Calculated properties

MoSi in P4/nmm, on the lattice of MoAl; revTPSS; electronic DOS in a window of about ±0.2 eV centered on the Fermi energy: 0.319 states/eV per atom; mean carrier speed at the Fermi energy: 3.912 10⁵ m/s
Ba<sub>5</sub>Mg in P4/mmm; HSE06; electronic DOS in a window of about ±0.2 eV centered on the Fermi energy: 1.283 states/eV per atom
Ag2CuAl3 in Cmmm; LDA; electronic DOS in a window of about ±0.2 eV centered on the Fermi energy: 0.381 states/eV per atom
Mn2B in I4/mcm, on the lattice of Co2B; HSE06; electronic DOS in a window of about ±0.2 eV centered on the Fermi energy: 0.640 states/eV per atom
Pd2GeSb in Pmc21, on the lattice of Rh2GeSb; vdW-DF-cx; electronic DOS in a window of about ±0.2 eV centered on the Fermi energy: 0.443 states/eV per atom
ordered Pd<sub>2</sub>In<sub>0.5</sub>Ga<sub>0.5</sub>Al<sub>2</sub> in C2/m; HISS; electronic DOS in a window of about ±0.2 eV centered on the Fermi energy: 0.205 states/eV per atom
MgSi<sub>4</sub> in I4/m; GGA-PBEsol; electronic DOS in a window of about ±0.2 eV centered on the Fermi energy: 0.368 states/eV per atom; polarization-averaged intraband plasma energy: 9.118 eV; ω<sub>p</sub> (basal plane): 8.331 eV; unscreened plasma frequency along c: 10.52 eV; directionally averaged resistivity–mean free path product: 7.446 10⁻¹⁶ Ω m²; basal-plane ρλ: 8.462 10⁻¹⁶ Ω m²
ScRh2PtB in P4/mmm, on the lattice of ScRh2NiB; GGA-PBEsol; electronic DOS in a window of about ±0.2 eV centered on the Fermi energy: 0.079 states/eV per atom
AuCu<sub>4</sub>Hf in F-43m, +2% biaxial strain in the (001) plane, other dimensions held; r2SCAN+SOC; electronic DOS in a window of about ±0.2 eV centered on the Fermi energy: 0.500 states/eV per atom; strain energy per atom: 12.65 meV per atom; avg. in-plane stress (+ = tension): 7.058 GPa
AuBiPt<sub>6</sub> in Fm-3m; SCAN; electronic DOS in a window of about ±0.2 eV centered on the Fermi energy: 0.793 states/eV per atom
F<sub>6</sub>PbW in R-3; GGA-PBEsol; electronic DOS in a window of about ±0.2 eV centered on the Fermi energy: 1.796 states/eV per atom; Voigt–Reuss–Hill shear modulus: 4.58 GPa; Young's modulus (Voigt–Reuss–Hill average): 11.06 GPa; C<sub>11</sub>: 8.25 GPa; C<sub>12</sub>: 1.58 GPa; C<sub>13</sub>: 8.42 GPa
1T-NbTe<sub>2</sub> in P-3m1; BEEF-vdW; electronic DOS in a window of about ±0.2 eV centered on the Fermi energy: 0.675 states/eV per atom; mean carrier speed at the Fermi energy: 4.280 10⁵ m/s
C<sub>5</sub>NbSi<sub>2</sub>Ta<sub>2</sub> in P3m1; r2SCAN+SOC; electronic DOS in a window of about ±0.2 eV centered on the Fermi energy: 0.382 states/eV per atom
SbSc<sub>2</sub>Te in P4/mmm; LDA+SOC; electronic DOS in a window of about ±0.2 eV centered on the Fermi energy: 0.521 states/eV per atom; mean carrier speed at the Fermi energy: 5.105 10⁵ m/s
AlPdY<sub>4</sub>Zn<sub>2</sub> in R-3m; r²SCAN; electronic DOS in a window of about ±0.2 eV centered on the Fermi energy: 0.576 states/eV per atom
AuCu in Pm-3m; SCAN+rVV10; electronic DOS in a window of about ±0.2 eV centered on the Fermi energy: 0.273 states/eV per atom; mean carrier speed at the Fermi energy: 12.94 10⁵ m/s
PtPdAgAl in P4mm; MS-PBEl; electronic DOS in a window of about ±0.2 eV centered on the Fermi energy: 0.249 states/eV per atom; mean carrier speed at the Fermi energy: 10.00 10⁵ m/s
ordered Ti<sub>0.5</sub>Hf<sub>0.5</sub>S<sub>0.5</sub>Se<sub>1.5</sub> in P3m1, at 0.5 GPa; GGA-PBEsol; electronic DOS in a window of about ±0.2 eV centered on the Fermi energy: 0.171 states/eV per atom
BaSbSi in P-6m2, on the lattice of BaGeSi; vdW-DF3-opt2; electronic DOS in a window of about ±0.2 eV centered on the Fermi energy: 0.509 states/eV per atom
MoSi<sub>4</sub>TiV<sub>2</sub> in Pmm2; SOGGA; electronic DOS in a window of about ±0.2 eV centered on the Fermi energy: 0.643 states/eV per atom
Au<sub>2</sub>Ba<sub>2</sub>CoO<sub>2</sub>Se<sub>2</sub> in I4/mmm; GGA-PBEsol; electronic DOS in a window of about ±0.2 eV centered on the Fermi energy: 0.479 states/eV per atom; spin polarization near the Fermi level: -75.37 %; max. atomic spin moment m<sub>s</sub>: 1.996 μB
CoCuTiW in Pmmm, +1% uniaxial strain along [001]; r²SCAN; electronic DOS in a window of about ±0.2 eV centered on the Fermi energy: 0.837 states/eV per atom; mean carrier speed at the Fermi energy: 3.939 10⁵ m/s
GaY<sub>2</sub>Zn in Amm2; HSE12; electronic DOS in a window of about ±0.2 eV centered on the Fermi energy: 0.474 states/eV per atom; mean carrier speed at the Fermi energy: 4.390 10⁵ m/s
TaW2Mo in Immm; GGA-PBEsol; electronic DOS in a window of about ±0.2 eV centered on the Fermi energy: 0.392 states/eV per atom; mean carrier speed at the Fermi energy: 7.879 10⁵ m/s; Voigt–Reuss–Hill shear modulus: 128.8 GPa; Young's modulus (Voigt–Reuss–Hill average): 335.9 GPa; VRH Poisson's ratio: 0.303; longitudinal wave velocity of the polycrystalline aggregate: 5.224 km/s
Se<sub>2</sub>Ta in R-3m, +3% biaxial strain in the (0001) plane; revTPSS; electronic DOS in a window of about ±0.2 eV centered on the Fermi energy: 0.637 states/eV per atom; mean carrier speed at the Fermi energy: 4.368 10⁵ m/s
CrMo<sub>2</sub>O<sub>6</sub>V in R3, at 4 GPa; HSE12s; electronic DOS in a window of about ±0.2 eV centered on the Fermi energy: 0.324 states/eV per atom
MgPdZn<sub>2</sub> in I4/mmm; rSCAN; electronic DOS in a window of about ±0.2 eV centered on the Fermi energy: 0.209 states/eV per atom; mean carrier speed at the Fermi energy: 10.56 10⁵ m/s
CPbSiSn in P3m1; GGA-PBEsol; electronic DOS in a window of about ±0.2 eV centered on the Fermi energy: 0.325 states/eV per atom; mean carrier speed at the Fermi energy: 7.305 10⁵ m/s
LaScSe<sub>2</sub> in R-3m, on the lattice of YScSe2; r²SCAN; electronic DOS in a window of about ±0.2 eV centered on the Fermi energy: 0.537 states/eV per atom; mean carrier speed at the Fermi energy: 6.088 10⁵ m/s; polarization-averaged intraband plasma energy: 5.494 eV; ω<sub>p</sub> (basal plane): 5.261 eV; unscreened plasma frequency along c: 5.932 eV; directionally averaged resistivity–mean free path product: 11.92 10⁻¹⁶ Ω m²
CGe<sub>2</sub>LaMo<sub>2</sub> in P4/mmm; r²SCAN; electronic DOS in a window of about ±0.2 eV centered on the Fermi energy: 0.476 states/eV per atom
RhW<sub>2</sub> in Fd-3m; PBEsol+SOC; electronic DOS in a window of about ±0.2 eV centered on the Fermi energy: 0.704 states/eV per atom
Ag<sub>4</sub>Al in Immm; r²SCAN; electronic DOS in a window of about ±0.2 eV centered on the Fermi energy: 0.232 states/eV per atom; Voigt–Reuss–Hill shear modulus: 29.87 GPa; Young's modulus (Voigt–Reuss–Hill average): 81.98 GPa; VRH Poisson's ratio: 0.372; longitudinal wave velocity of the polycrystalline aggregate: 4.028 km/s; polycrystalline transverse sound velocity: 1.816 km/s